Computed values

We ran HSE06 hybrid DFT on BaN2Ti (I-42d) (under an applied pressure of 5 GPa) and found that its theoretical minimum direct energy gap is 2.822 eV.